When CaPbF4 [R-3m] (+2% biaxial strain in the (0001) plane) is calculated with DFT-PBEsol, the lattice strain perpendicular to the (0001) planes is -2.033 %.